Relaxed structures from a DFT study of B on C's site next to Sn on C's site in C (Fd-3m)

They can include metastable forms and reference structures, such as a clean host or a free molecule. Learned potentials proposed many of the starting structures, and made any amorphous part.

A periodic cell (BC254Sn, charge +1), relaxed in DD-r2SCAN (17.3% exact exchange):
256
Lattice="-7.0916 7.0916 7.0916 7.0916 -7.0916 7.0916 7.0916 7.0916 -7.0916" pbc="T T T"
C 6.202 6.202 -6.198
C 7.083 5.319 -5.318
C 5.317 7.091 -5.314
C 6.199 4.433 -4.431
C 4.431 6.206 -4.43
C 3.546 3.545 -3.546
C 7.08 3.546 -3.545
C 5.314 5.32 -3.544
C 3.546 7.093 -3.546
C 2.662 2.661 -2.658
C 6.199 2.661 -2.658
C 4.43 4.43 -2.662
C 6.197 6.21 -2.657
C 4.43 7.979 -2.661
C 7.952 4.442 -2.65
C 3.547 1.777 -1.774
C 7.083 1.773 -1.773
C 1.78 3.544 -1.767
C 5.314 3.547 -1.772
C 3.545 5.312 -1.78
C 7.076 5.328 -1.764
C 5.312 7.093 -1.773
C 3.54 8.864 -1.78
C 10.64 1.748 -1.739
C 8.824 3.56 -1.733
C 2.664 0.892 -0.885
C 6.202 0.893 -0.89
C 9.749 0.874 -0.87
C 0.912 2.656 -0.859
C 4.431 2.662 -0.886
C 7.96 2.654 -0.87
C 2.66 4.429 -0.887
C 6.197 4.434 -0.881
C 4.426 6.191 -0.9
C 2.646 7.971 -0.905
C 0.005 -0.006 0.013
C 3.548 0.013 -0.009
C 7.096 0.013 -0.005
C 10.64 -0.009 0.013
C 1.787 1.775 0.015
C 5.317 1.778 0
C 8.863 1.773 0.008
C 0.008 3.542 0.013
C 3.546 3.545 0.002
C 7.081 3.549 0.009
C 1.768 5.309 -0.003
C 5.312 5.318 0.002
C 3.537 7.061 -0.03
C 1.722 8.86 -0.05
C 2.586 9.725 0.818
C 2.658 -0.87 0.874
C 6.215 -0.862 0.875
C 9.756 -0.885 0.892
C 0.889 0.888 0.893
C 4.432 0.894 0.885
C 7.98 0.893 0.889
C 11.524 0.885 0.894
C -0.886 2.658 0.894
C 2.665 2.659 0.894
C 6.2 2.661 0.89
C 9.749 2.661 0.892
C 0.884 4.427 0.892
C 4.43 4.431 0.888
C 7.972 4.434 0.894
C 2.646 6.186 0.88
C 6.2 6.207 0.891
C 4.403 7.942 0.851
C 0.861 7.967 0.875
C 0.869 11.524 0.874
C 3.332 8.7 1.609
C 3.549 -1.739 1.748
C 1.738 10.634 1.748
C 10.638 -1.774 1.777
C 7.141 -1.723 1.769
C 1.772 0.008 1.773
C 5.323 0.013 1.768
C 8.878 0.014 1.775
C 0 1.773 1.778
C 3.548 1.777 1.776
C 7.091 1.778 1.774
C 10.639 1.776 1.777
C -1.777 3.543 1.777
C 1.773 3.544 1.777
C 5.316 3.546 1.775
C 8.862 3.547 1.776
C -0.015 5.304 1.775
C 3.54 5.311 1.772
C 7.089 5.318 1.779
C 1.721 7.041 1.769
C 5.308 7.087 1.783
C -0.014 8.859 1.768
C 6.273 -2.587 2.634
C 2.586 7.909 2.634
C 9.754 -2.658 2.661
C 0.869 -0.87 2.654
C 4.434 -0.871 2.657
C 8.004 -0.859 2.657
C -0.891 0.89 2.662
C 2.657 0.892 2.661
C 6.206 0.894 2.659
C 9.756 0.894 2.66
C -2.661 2.66 2.661
C 0.885 2.66 2.662
C 4.431 2.66 2.66
C 7.977 2.662 2.66
C -0.895 4.426 2.66
C 2.657 4.428 2.661
C 6.203 4.431 2.661
C 0.858 6.178 2.657
C 4.428 6.195 2.663
C -0.895 7.976 2.659
C 0.87 9.749 2.657
C 7.111 -3.544 3.548
C 8.872 -1.768 3.545
C 5.343 -1.739 3.542
C -0.01 0.009 3.549
C 3.544 0.01 3.547
C 7.1 0.013 3.543
C -1.776 1.775 3.547
C 1.771 1.776 3.548
C 5.315 1.777 3.543
C 8.865 1.777 3.544
C -3.546 3.545 3.545
C -0.003 3.545 3.546
C 3.545 3.545 3.546
C 7.089 3.545 3.545
C -1.778 5.318 3.544
C 1.767 5.311 3.545
C -0.014 7.082 3.543
C 3.543 7.071 3.548
C 1.738 8.839 3.542
C -1.778 8.867 3.543
C 1.733 -1.734 3.561
C 5.319 5.311 3.551
B 3.2 -3.201 3.891
C 7.986 -2.656 4.436
C 2.649 -0.861 4.442
C 6.217 -0.87 4.433
C 9.752 -0.888 4.429
C 0.88 0.893 4.434
C 4.43 0.892 4.434
C 7.976 0.892 4.427
C -0.889 2.661 4.431
C 2.661 2.661 4.43
C 6.196 2.659 4.426
C 9.749 2.661 4.429
C -2.662 4.434 4.429
C 0.887 4.43 4.429
C 4.43 4.428 4.434
C 7.978 4.429 4.431
C -4.43 6.204 4.431
C -0.893 6.206 4.427
C 2.655 6.196 4.436
C 6.211 6.186 4.444
C -2.66 7.986 4.426
C 0.869 7.965 4.433
C 6.273 -4.458 4.505
C 4.491 -2.622 4.47
C 4.457 7.909 4.505
C 2.621 9.691 4.47
C 7.095 -1.772 5.32
C 1.763 0.014 5.328
C 5.318 0.008 5.319
C 8.859 -0.003 5.309
C -0.003 1.778 5.319
C 3.543 1.776 5.32
C 7.076 1.775 5.304
C 1.779 3.546 5.312
C 5.314 3.544 5.318
C 8.858 3.544 5.311
C -1.773 3.55 5.312
C -3.545 5.324 5.311
C 0.002 5.323 5.309
C 3.546 5.311 5.324
C 7.094 5.309 5.323
C -5.31 7.088 5.323
C -1.776 7.106 5.304
C 1.771 7.088 5.32
C 7.141 -5.323 5.369
C 5.343 -3.55 5.353
C 3.53 -1.734 5.358
C 5.322 7.041 5.369
C 6.215 -6.216 6.23
C 4.434 -4.435 6.221
C 2.649 -2.65 6.231
C 6.217 -2.659 6.222
C 0.879 -0.88 6.212
C 4.437 -0.87 6.222
C 7.975 -0.889 6.203
C -0.892 0.891 6.207
C 2.657 0.893 6.211
C 6.198 0.888 6.202
C -2.664 2.663 6.196
C 0.899 2.664 6.192
C 4.429 2.66 6.206
C 7.95 2.656 6.179
C -4.436 4.435 6.197
C -0.881 4.444 6.187
C 2.662 4.43 6.204
C 6.199 4.427 6.207
C -6.204 6.203 6.207
C -2.657 6.232 6.179
C 0.887 6.207 6.203
C 4.434 6.178 6.233
C -1.77 5.369 7.042
C 5.323 -5.324 7.105
C 3.544 -3.545 7.102
C 1.763 -1.764 7.106
C 5.318 -1.773 7.1
C -0.008 0.007 7.099
C 3.541 0.009 7.101
C 7.078 -0.006 7.086
C -1.783 1.782 7.087
C 1.772 1.778 7.094
C 5.313 1.773 7.091
C -3.549 3.548 7.072
C 3.545 3.545 7.094
C 7.078 3.542 7.083
C 0.03 3.554 7.061
C -5.321 5.32 7.088
C 1.782 5.323 7.089
C 5.316 5.304 7.106
C -0.851 2.687 7.942
C -2.634 4.504 7.909
C 4.43 -2.658 7.984
C 2.657 -0.881 7.985
C 6.198 -0.89 7.98
C 0.884 0.891 7.983
C 4.429 0.89 7.982
C 2.66 2.661 7.98
C 6.197 2.658 7.977
C 0.904 4.444 7.972
C 4.431 4.426 7.986
C -1.609 3.759 8.7
C 3.543 -1.772 8.868
C 1.772 0.002 8.87
C 5.313 -0.001 8.865
C 0.003 1.782 8.874
C 3.544 1.775 8.867
C 5.314 3.543 8.868
C 1.779 3.55 8.864
C -4.471 4.47 9.691
C 2.661 -2.662 9.753
C 0.899 -0.9 9.756
C 4.429 -0.886 9.752
C -0.851 0.85 9.779
C 2.66 0.888 9.753
Sn -2.732 2.731 9.823
C 0.895 2.663 9.755
C 4.43 2.66 9.752
C 1.779 -1.78 10.638
C 0.03 -0.031 10.646
C 3.545 0.002 10.637
C 1.779 1.772 10.642
C -1.609 1.608 10.851
C 0.904 0.88 11.536

A periodic cell (BC254Sn, net moment 1 μB), relaxed in DD-r2SCAN (17.3% exact exchange):
256
Lattice="-7.0916 7.0916 7.0916 7.0916 -7.0916 7.0916 7.0916 7.0916 -7.0916" pbc="T T T"
C 6.201 6.202 -6.198
C 7.082 5.322 -5.317
C 5.316 7.093 -5.314
C 6.199 4.433 -4.43
C 4.431 6.206 -4.43
C 3.546 3.545 -3.546
C 7.082 3.548 -3.543
C 5.315 5.32 -3.545
C 3.546 7.093 -3.546
C 2.662 2.66 -2.658
C 6.199 2.661 -2.658
C 4.43 4.429 -2.663
C 7.958 4.439 -2.652
C 6.198 6.21 -2.659
C 4.429 7.979 -2.661
C 9.686 2.622 -2.595
C 3.546 1.777 -1.774
C 7.082 1.774 -1.769
C 1.779 3.544 -1.768
C 5.315 3.547 -1.772
C 3.545 5.309 -1.782
C 7.081 5.324 -1.767
C 5.313 7.091 -1.776
C 3.541 8.863 -1.78
C 10.633 1.755 -1.743
C 8.821 3.542 -1.73
C 2.664 0.892 -0.885
C 6.201 0.893 -0.889
C 9.75 0.876 -0.87
C 0.911 2.657 -0.86
C 4.431 2.661 -0.886
C 7.952 2.66 -0.861
C 2.66 4.428 -0.888
C 6.198 4.433 -0.881
C 4.426 6.186 -0.905
C 2.647 7.97 -0.906
C 0.003 -0.004 0.012
C 3.547 0.012 -0.008
C 7.095 0.012 -0.004
C 10.638 -0.008 0.013
C 1.785 1.775 0.014
C 5.316 1.777 0.001
C 8.86 1.774 0.009
C 0.007 3.544 0.013
C 3.546 3.545 0.002
C 7.077 3.546 0.014
C 1.767 5.309 -0.003
C 5.313 5.316 0
C 3.54 7.053 -0.038
C 1.724 8.862 -0.047
C 4.402 7.931 0.839
C 2.591 9.726 0.823
C 2.658 -0.871 0.877
C 6.214 -0.864 0.877
C 9.755 -0.885 0.892
C 0.888 0.889 0.893
C 4.432 0.893 0.886
C 7.98 0.893 0.89
C 11.523 0.886 0.893
C -0.887 2.659 0.893
C 2.664 2.659 0.894
C 6.197 2.662 0.894
C 9.749 2.661 0.892
C 0.884 4.427 0.892
C 4.429 4.43 0.888
C 7.972 4.433 0.893
C 2.647 6.186 0.879
C 6.202 6.204 0.889
C 0.863 7.968 0.877
C 0.87 11.524 0.877
C 3.341 8.684 1.592
C 10.638 -1.774 1.777
C 3.542 -1.743 1.756
C 7.138 -1.725 1.771
C 1.769 0.009 1.775
C 5.321 0.011 1.77
C 8.877 0.014 1.776
C -0.002 1.775 1.777
C 3.547 1.776 1.776
C 7.09 1.777 1.775
C 10.638 1.776 1.777
C -1.777 3.544 1.777
C 1.773 3.544 1.777
C 5.314 3.545 1.777
C 8.863 3.547 1.776
C -0.015 5.305 1.776
C 3.541 5.311 1.772
C 7.091 5.316 1.777
C 1.724 7.044 1.771
C 5.312 7.081 1.779
C -0.012 8.862 1.77
C -1.777 10.636 1.776
C 1.742 10.641 1.756
C 2.595 -2.596 2.622
C 6.268 -2.592 2.635
C 2.591 7.914 2.635
C 9.754 -2.658 2.661
C 0.861 -0.862 2.661
C 4.432 -0.874 2.659
C 8.002 -0.86 2.657
C -0.894 0.893 2.662
C 2.657 0.891 2.661
C 6.205 0.893 2.659
C 9.756 0.894 2.66
C -2.661 2.66 2.661
C 0.885 2.66 2.662
C 4.43 2.66 2.661
C 7.976 2.661 2.66
C -0.895 4.426 2.66
C 2.657 4.429 2.661
C 6.203 4.43 2.661
C 0.859 6.18 2.657
C 4.429 6.195 2.662
C -0.894 7.977 2.659
C -2.661 9.752 2.661
C 0.873 9.75 2.659
C 7.109 -3.544 3.547
C 8.87 -1.768 3.545
C 1.729 -1.73 3.542
C 5.335 -1.743 3.549
C -0.015 0.014 3.547
C 3.543 0.009 3.548
C 7.099 0.012 3.544
C -1.777 1.776 3.546
C 1.771 1.776 3.547
C 5.315 1.776 3.544
C 8.864 1.777 3.545
C -3.546 3.545 3.545
C -0.003 3.545 3.545
C 3.546 3.545 3.545
C 7.089 3.545 3.545
C -1.778 5.318 3.545
C 1.767 5.312 3.545
C -3.546 7.093 3.545
C -0.013 7.084 3.544
C 3.543 7.074 3.547
C 1.742 8.847 3.549
C -1.777 8.868 3.544
C 5.319 5.311 3.55
B 3.277 -3.278 3.814
C 7.984 -2.657 4.435
C 2.651 -0.867 4.44
C 6.214 -0.871 4.433
C 9.751 -0.888 4.429
C 0.881 0.893 4.433
C 4.43 0.891 4.434
C 7.975 0.892 4.427
C -0.888 2.661 4.43
C 2.662 2.661 4.429
C 6.197 2.659 4.427
C 9.749 2.66 4.429
C -2.661 4.433 4.429
C 0.887 4.431 4.429
C 4.43 4.429 4.434
C 7.979 4.428 4.431
C -4.429 6.203 4.431
C -0.893 6.207 4.427
C 2.656 6.198 4.435
C 6.212 6.186 4.444
C -2.66 7.986 4.427
C 0.87 7.968 4.433
C 6.268 -4.457 4.5
C 4.469 -2.596 4.496
C 4.456 7.914 4.5
C 5.335 -3.543 5.349
C 7.093 -1.772 5.32
C 1.767 0.01 5.324
C 5.316 0.009 5.322
C 8.859 -0.003 5.309
C 0 1.777 5.316
C 3.544 1.776 5.32
C 7.077 1.775 5.306
C -1.772 3.55 5.312
C 1.782 3.546 5.309
C 5.314 3.544 5.318
C 8.859 3.544 5.312
C -3.545 5.323 5.312
C 0.002 5.323 5.309
C 3.546 5.312 5.324
C 7.094 5.309 5.324
C -5.31 7.088 5.324
C -1.776 7.105 5.306
C 1.771 7.09 5.32
C 7.138 -5.321 5.367
C 3.549 -1.73 5.362
C 5.32 7.044 5.367
C 6.214 -6.215 6.228
C 4.432 -4.433 6.218
C 2.651 -2.652 6.225
C 6.214 -2.659 6.221
C 0.881 -0.882 6.21
C 4.43 -0.862 6.23
C 7.975 -0.889 6.203
C -0.89 0.889 6.204
C 2.658 0.893 6.21
C 6.198 0.889 6.203
C -2.663 2.662 6.195
C 0.904 2.664 6.187
C 4.429 2.66 6.206
C 7.951 2.657 6.18
C -4.436 4.435 6.199
C -0.88 4.444 6.186
C 2.662 4.431 6.204
C 6.199 4.427 6.207
C -6.204 6.203 6.208
C -2.658 6.232 6.18
C 0.888 6.208 6.203
C 4.434 6.18 6.232
C -1.772 5.367 7.044
C 5.321 -5.322 7.103
C 3.543 -3.544 7.101
C 1.767 -1.768 7.102
C 5.316 -1.769 7.101
C -0.005 0.004 7.096
C 3.544 0.014 7.106
C 7.079 -0.004 7.087
C -1.779 1.778 7.082
C 1.775 1.777 7.091
C 5.314 1.775 7.093
C -3.548 3.547 7.074
C 3.546 3.545 7.094
C 7.078 3.544 7.084
C 0.037 3.551 7.054
C -5.321 5.32 7.09
C 1.782 5.323 7.089
C 5.315 5.305 7.106
C -0.84 2.688 7.931
C -2.635 4.5 7.915
C 4.43 -2.658 7.983
C 2.658 -0.882 7.984
C 6.198 -0.889 7.981
C 0.887 0.889 7.981
C 4.429 0.893 7.985
C 2.661 2.661 7.979
C 6.198 2.659 7.978
C 0.905 4.444 7.971
C 4.431 4.426 7.986
C -1.593 3.75 8.684
C 3.544 -1.772 8.868
C 1.775 -0.001 8.869
C 5.314 0.001 8.867
C 0.009 1.778 8.87
C 3.545 1.776 8.868
C 1.779 3.55 8.863
C 2.662 -2.663 9.753
C 0.904 -0.905 9.756
C 4.429 -0.886 9.752
C -0.84 0.839 9.78
C 2.661 0.887 9.753
Sn -2.699 2.698 9.79
C 0.896 2.662 9.754
C 1.782 -1.783 10.638
C 0.037 -0.038 10.643
C 1.779 1.771 10.642
C -1.593 1.592 10.842
C 0.905 0.879 11.536

A periodic cell (BC254Sn, charge -1), relaxed in DD-r2SCAN (17.3% exact exchange):
256
Lattice="-7.0916 7.0916 7.0916 7.0916 -7.0916 7.0916 7.0916 7.0916 -7.0916" pbc="T T T"
C 6.204 6.2 -6.197
C 7.085 5.321 -5.314
C 5.317 7.091 -5.315
C 6.201 4.432 -4.43
C 4.432 6.204 -4.431
C 7.083 3.548 -3.542
C 5.316 5.318 -3.545
C 3.548 7.092 -3.546
C 2.663 2.657 -2.657
C 6.201 2.659 -2.658
C 4.431 4.425 -2.664
C 6.199 6.208 -2.659
C 4.432 7.977 -2.662
C 9.694 2.686 -2.602
C 7.957 4.442 -2.649
C 3.548 1.773 -1.772
C 7.086 1.775 -1.769
C 1.781 3.543 -1.767
C 5.317 3.543 -1.773
C 3.547 5.306 -1.784
C 7.081 5.323 -1.767
C 5.316 7.088 -1.777
C 3.543 8.861 -1.78
C 10.631 1.763 -1.749
C 8.82 3.546 -1.728
C 2.666 0.887 -0.881
C 6.204 0.892 -0.889
C 9.744 0.887 -0.873
C 0.918 2.653 -0.854
C 4.432 2.658 -0.885
C 7.954 2.662 -0.862
C 2.662 4.426 -0.888
C 6.199 4.428 -0.884
C 4.428 6.181 -0.909
C 2.649 7.968 -0.906
C 0.004 -0.005 0.011
C 3.549 0.006 -0.002
C 7.096 0.01 -0.003
C 10.639 -0.006 0.01
C 1.79 1.774 0.019
C 5.318 1.775 0.002
C 8.858 1.774 0.011
C 0.005 3.543 0.01
C 3.548 3.543 0.003
C 7.079 3.543 0.013
C 1.769 5.308 -0.003
C 5.317 5.308 -0.005
C 3.545 7.048 -0.043
C 1.725 8.864 -0.046
C 4.405 7.921 0.831
C 2.598 9.724 0.827
C 2.659 -0.881 0.887
C 6.214 -0.867 0.877
C 9.756 -0.884 0.89
C 0.891 0.887 0.894
C 4.434 0.89 0.888
C 7.98 0.892 0.891
C 11.525 0.885 0.891
C -0.886 2.657 0.891
C 2.668 2.657 0.897
C 6.199 2.66 0.894
C 9.75 2.659 0.892
C 0.883 4.426 0.89
C 4.432 4.427 0.887
C 7.975 4.429 0.893
C 2.65 6.185 0.879
C 6.203 6.192 0.881
C 0.866 7.968 0.877
C 0.88 11.523 0.887
C 3.346 8.679 1.574
C 3.545 -1.756 1.774
C 10.639 -1.775 1.776
C 7.135 -1.73 1.773
C 1.769 0.006 1.777
C 5.321 0.008 1.771
C 8.876 0.012 1.776
C 0 1.773 1.777
C 3.55 1.775 1.778
C 7.09 1.774 1.776
C 10.64 1.774 1.776
C -1.775 3.542 1.776
C 1.774 3.543 1.776
C 5.317 3.543 1.777
C 8.866 3.543 1.776
C -0.013 5.306 1.776
C 3.544 5.311 1.773
C 7.096 5.309 1.776
C 1.729 7.048 1.773
C -1.775 7.092 1.776
C 5.327 7.068 1.768
C -0.009 8.861 1.771
C -1.775 10.633 1.778
C 1.755 10.637 1.774
C 6.261 -2.603 2.633
C 2.602 7.921 2.633
C 9.755 -2.66 2.66
C 2.598 -2.599 2.687
C 0.861 -0.862 2.665
C 4.432 -0.876 2.66
C 8.002 -0.864 2.657
C -0.893 0.892 2.662
C 2.659 0.89 2.662
C 6.205 0.889 2.66
C 9.757 0.892 2.659
C -2.659 2.658 2.661
C 0.886 2.658 2.661
C 4.433 2.659 2.661
C 7.978 2.658 2.661
C -0.893 4.425 2.659
C 2.659 4.427 2.66
C 6.206 4.428 2.662
C -2.659 6.204 2.661
C 0.863 6.181 2.657
C 4.433 6.196 2.662
C -0.89 7.977 2.66
C -2.66 9.749 2.661
C 0.875 9.751 2.66
C 5.317 -1.759 3.545
C 8.874 -1.767 3.546
C 1.725 -1.726 3.547
C -0.014 0.013 3.546
C 3.543 0.008 3.55
C 7.094 0.005 3.544
C -1.775 1.774 3.545
C 1.773 1.775 3.546
C 5.316 1.774 3.545
C 8.865 1.773 3.545
C -3.542 3.541 3.545
C -0.001 3.543 3.545
C 3.548 3.543 3.545
C 7.091 3.543 3.546
C -1.774 5.318 3.545
C 1.766 5.308 3.546
C -3.544 7.091 3.546
C -0.006 7.088 3.544
C -1.775 8.866 3.545
C 1.758 8.865 3.545
C -3.544 10.634 3.545
C 7.114 -3.541 3.556
C 5.322 5.311 3.55
C 3.54 7.068 3.556
C 3.346 -3.347 3.732
C 7.99 -2.654 4.432
C 2.649 -0.867 4.443
C 6.205 -0.883 4.433
C 9.754 -0.889 4.427
C 0.882 0.892 4.433
C 4.432 0.889 4.433
C 7.974 0.887 4.427
C -0.887 2.659 4.43
C 2.665 2.66 4.427
C 6.199 2.657 4.427
C 9.751 2.657 4.43
C -2.658 4.432 4.43
C 0.888 4.428 4.427
C 4.433 4.428 4.434
C 7.982 4.425 4.432
C -4.426 6.2 4.432
C -0.888 6.208 4.427
C 2.653 6.192 4.432
C 6.214 6.185 4.443
C -2.658 7.984 4.427
C 0.882 7.977 4.433
C 6.286 -4.427 4.514
C 4.405 -2.603 4.49
C 4.426 7.897 4.514
C 5.327 -3.541 5.343
C 7.091 -1.774 5.319
C 1.768 0.01 5.324
C 5.316 0.005 5.323
C 8.86 -0.005 5.309
C 0.002 1.775 5.314
C 3.548 1.774 5.319
C 7.078 1.773 5.306
C -1.77 3.548 5.312
C 1.785 3.543 5.307
C 5.318 3.543 5.32
C 8.861 3.542 5.313
C -3.543 5.321 5.313
C 0.004 5.323 5.309
C 3.548 5.309 5.325
C 7.096 5.308 5.324
C -5.309 7.087 5.324
C -1.774 7.105 5.306
C 1.773 7.092 5.319
C 7.141 -5.311 5.37
C 3.545 -1.73 5.363
C 5.311 7.041 5.37
C 6.214 -6.215 6.226
C 4.433 -4.434 6.215
C 2.65 -2.651 6.226
C 6.203 -2.654 6.218
C 0.883 -0.884 6.209
C 4.428 -0.864 6.23
C 7.974 -0.89 6.203
C -0.887 0.886 6.202
C 2.662 0.892 6.208
C 6.199 0.887 6.202
C -2.66 2.659 6.196
C 0.91 2.662 6.183
C 4.432 2.658 6.206
C 7.953 2.654 6.181
C -4.433 4.432 6.2
C -0.877 4.442 6.186
C 2.665 4.429 6.204
C 6.204 4.425 6.211
C -6.202 6.201 6.21
C -2.655 6.23 6.181
C 0.889 6.208 6.203
C 4.438 6.173 6.238
C 0.043 3.546 7.049
C -1.773 5.366 7.045
C 5.322 -5.323 7.1
C 3.544 -3.545 7.1
C 1.769 -1.769 7.103
C 5.317 -1.767 7.103
C -0.001 0 7.093
C 3.547 0.012 7.105
C 7.081 -0.005 7.088
C -1.775 1.774 7.078
C 1.782 1.774 7.086
C 5.316 1.773 7.093
C -3.546 3.546 7.076
C 3.548 3.543 7.094
C 7.085 3.542 7.089
C -5.318 5.317 7.094
C 1.783 5.322 7.089
C 5.316 5.3 7.11
C -0.83 2.686 7.923
C -2.633 4.492 7.919
C 4.432 -2.66 7.983
C 2.662 -0.884 7.985
C 6.199 -0.889 7.983
C 0.898 0.887 7.973
C 4.431 0.892 7.986
C 2.663 2.659 7.979
C 6.201 2.657 7.979
C 0.906 4.44 7.971
C 4.434 4.423 7.988
C -1.588 3.745 8.666
C 3.548 -1.775 8.868
C 1.781 -0.006 8.868
C 0.023 1.763 8.86
C 3.548 1.774 8.869
C 1.78 3.546 8.864
C -0.806 0.805 9.746
C 2.668 -2.669 9.754
C 0.918 -0.919 9.758
C 2.663 0.885 9.753
Sn -2.638 2.637 9.773
C 0.895 2.657 9.754
C 1.79 -1.791 10.637
C 0.049 -0.05 10.631
C 1.78 1.769 10.642
B -1.557 1.556 10.855
C 0.906 0.876 11.534
